Ag5ICl8 (space group I-4m2) was studied in r²SCAN+rVV10, where its atomic volume equals 25.5 Å³/atom.